Calculated properties

PET-OMAD-S (machine-learned potential) predicts that the (010) surface of PtPdSi (Amm2) (9.3 Å film) (remark: doubtful: the cells may differ in a second way, such as a distortion that only some of them made, so their differences needn't come from the stated change) has a surface energy of 2.0 J/m2.

vdW-DF3-opt1 predicts that tetragonal Ag₄RhSc₅(101) surface (P4/mmm, tetragonal) (thickness t = 13.0 Å) has a work function of 3.6 eV.

DFT-PBEsol gives BaPdZn2 (Cmcm) a volume of 22 Å³/atom.

r2SCAN+SOC gives tetragonal AlCu₂Ta(110) surface (P4mm, tetragonal) (thickness t = 6.0 Å) a density of states within about 0.2 eV of the Fermi level of 0.594 states/eV per atom.

DFT-PBEsol gives orthorhombic IrAsTe (Pca2₁, orthorhombic) (remark: without LO-TO splitting) a highest zone-center phonon frequency of 257 cm-1.

r2SCAN+D3(BJ) gives a Cd_Bi center (3-fold site) in laitakarite (Bi₄Se₃) (1/16 substitution) a substitution energy of 1.0 eV.

hybrid DFT (HSE06) predicts that a Sn_Al center in tetragonal Al₂GaY (P4/mmm, tetragonal) (1/16 substitution) has a substitution energy of 0.2 eV.

DFT-PBEsol gives a N_C center (site 2 of 2) in monoclinic Zr₅C₃Sn₂ (C2/m, monoclinic) (1/9 substitution) a density of states within about 0.4 eV of the Fermi level of 0.334 states/eV per atom.

DFT-PBEsol gives a thin (110)-oriented layer of ZnSrBa₂ (thickness ~8 Å, Ca replacing the outermost Ba atoms) a mean distance to the nearest neighbour of 3.406 Å, a height between the outermost atoms of 5.445 Å and a distance from a replaced site to the nearest atom of the rest of the film of 3.165 Å.

rVV10 predicts that a two-dimensional crystal of tetragonal Li₂HOCl (P4mm, tetragonal) (1-layer-thick film) has a cleavage energy of 0.7 J/m2.

HSE03+SOC gives the (100) surface of SrCaSi4 (I-4m2) (4.3 Å film) a density of states within about 0.2 eV of the Fermi level of 0.528 states/eV per atom.

BLYP predicts that a Sc_Zr center in cubic W₄NbZr (F4̄3m, cubic) (1/4 substitution) (remark: doubtful: it includes the strain energy of another functional's geometry) has a substitution energy of 0.0 eV.

WC gives a Ni_Cu center (site 2 of 2) in rhombohedral Cu₂Ag₂Co₃ (R3m, rhombohedral) (25% Ni substitution) a density of states within about 0.4 eV of the Fermi level of 0.835 states/eV per atom, a spin polarisation near the Fermi level of -61.74 %, a net spin moment of the cell of 10.65 μB and a largest spin moment on one atom of 1.748 μB.

DFT (LDA) gives rhombohedral ZrHf₃Se₈ (R3̄m, rhombohedral) (remark: doubtful: it includes the strain energy of another functional's geometry) an energy of mixing from ZrSe2 and HfSe2 in the R-3m structure of 0.239 meV/atom.

DFT (LDA) gives the (100) surface of Zr2Ti3Ge4 (P21/c) (13.0 Å film) (remark: doubtful: it includes the strain energy of another functional's geometry) a surface energy of 2.0 J/m2.

r2SCAN-L gives cubic RuTi₃ (Fm3̄m, cubic) (remark: doubtful: it includes the strain energy of another functional's geometry) a formation energy of -0.3 eV/atom.

hybrid DFT (HSE06) gives a Sn_Bi center in tetragonal BiSr₄P₂ (I4̄2d, tetragonal) (25% Sn substitution) a density of states within about 0.4 eV of the Fermi level of 0.454 states/eV per atom.

WC gives NaCl-type mercuric telluride a density of states within about 0.4 eV of the Fermi level of 0.552 states/eV per atom.

DFT-PBEsol gives monoclinic Ni₇Pt₃(110) surface (C2/m, monoclinic) (thickness t = 14.0 Å) a work function of 5.0 eV.

DFT (r2SCAN) predicts that ScCuSSe (C2/m) has a volume of 20 Å³/atom.

DFT (r2SCAN) predicts that trigonal Ga₂Ni₂LaMg(112̄0) surface (P3̄m1, trigonal) (thickness t = 6.3 Å) has a density of states within about 0.2 eV of the Fermi level of 0.775 states/eV per atom.

hybrid DFT (HSE06) gives orthorhombic HgCd₃Te₄ (Amm2, orthorhombic) a calculated widest gap near the Fermi level of 0.965 eV and a calculated gap between filled and empty levels of 0.965 eV. In the lab, Cd0.75Hg0.25Te (alloy, F-43m) shows an optical gap of 1.15 eV (film, electrodeposited as x = 0.72, annealed at 300 C with Hg loss, optical absorption).

DFT-PBEsol predicts that CsSrBr3 (R-3) has a volume of 43 Å³/atom.

TASK gives a two-dimensional crystal of rhombohedral Te₂Se (R3m, rhombohedral) (2-layer) a mean electron effective mass of 0.13 m_e.